Computed values

1. LuY2B6 (space group R-3m, rhombohedral): WC (remark: doubtful: it includes the strain energy of another functional's geometry) ΔE_mix vs. P6/mmm YB2 and P6/mmm LuB2 8.145 meV per atom